Compound	Space group	System	Method	Result
Au9NiPt2	C2/m	+3% biaxial strain in the (001) plane, other dimensions held	DFT (PBEsol)	minimum optical phonon frequency ω_min at the Γ point (imaginary modes negative) 39.43 cm-1
AuGe3Sr	I4mm	-	HSE06 hybrid DFT	minimum optical phonon frequency ω_min at the Γ point (imaginary modes negative) 73.02 cm-1
AuZn5	P-62m	at 7.5 GPa	r2SCAN meta-GGA	minimum optical phonon frequency ω_min at the Γ point (imaginary modes negative) 100.2 cm-1
Hf2CSn MAX phase	P63/mmc	-	DFT (PBEsol)	minimum optical phonon frequency ω_min at the Γ point (imaginary modes negative) 53.37 cm-1
B3N2P	I-4m2	-	r2SCAN meta-GGA	minimum optical phonon frequency ω_min at the Γ point (imaginary modes negative) 367.5 cm-1; κ_l,avg (300 K) 175.2 W m⁻¹ K⁻¹; κ_lat ⊥ c at 300 K 198.0 W m⁻¹ K⁻¹; κ_l,avg (300 K, no isotope scattering) 193.3 W m⁻¹ K⁻¹
HfTe2	P63mc	at 3 GPa	r²SCAN+D3(BJ)	minimum optical phonon frequency ω_min at the Γ point (imaginary modes negative) 24.24 cm-1
Pd2Sn3	P-3m1	-	MACE-MPA-0 (machine-learned potential)	minimum optical phonon frequency ω_min at the Γ point (imaginary modes negative) 48.37 cm-1
CsNdO2	R-3m	at 4 GPa	SevenNet-0+D3(BJ) (machine-learned potential)	minimum optical phonon frequency ω_min at the Γ point (imaginary modes negative) 59.40 cm-1
BrI3Mg2	Pm	-3% uniaxial strain along [010]	DFT-LDA	minimum optical phonon frequency ω_min at the Γ point (imaginary modes negative) 63.40 cm-1
CaPPt	I41md	-	DFT (PBEsol)	minimum optical phonon frequency ω_min at the Γ point (imaginary modes negative) 87.30 cm-1; ρ_ph(300 K) in the ab plane 31.05 μΩ cm; c-axis resistivity due to electron-phonon scattering at 300 K 32.63 μΩ cm; total EPC strength λ 0.434; 300 K electron mean free path 6.350 nm
Ag3Na3Sb2	R-3m	-	PET-OMat-S+D3(BJ) (machine-learned potential)	minimum optical phonon frequency ω_min at the Γ point (imaginary modes negative) 15.58 cm-1
PdTa3Zn2	P4/mmm	-	DFT (PBEsol)	minimum optical phonon frequency ω_min at the Γ point (imaginary modes negative) 80.06 cm-1
Mo2GaC MAX phase	P63/mmc	+2% biaxial strain in the (0001) plane	HSEsol	minimum optical phonon frequency ω_min at the Γ point (imaginary modes negative) 87.96 cm-1
Ca3AsBrCl2	P4/mmm	-	DFT (PBEsol)	minimum optical phonon frequency ω_min at the Γ point (imaginary modes negative) 31.67 cm-1; direction-averaged optical dielectric constant 4.937; mean long-wavelength refractive index 2.222
LiNbIrIn	F-43m	-	PET-OMat-S (machine-learned potential)	minimum optical phonon frequency ω_min at the Γ point (imaginary modes negative) 162.6 cm-1
Ga4N3P	P3m1	-	GFN1-xTB (tight binding)	minimum optical phonon frequency ω_min at the Γ point (imaginary modes negative) 55.38 cm-1